Calculated properties

With DFT (PBEsol), we obtain for tetragonal Al2At3 (I4_1/amd) a lowest zone-center optical phonon frequency (negative if imaginary) of -41.05 cm⁻¹.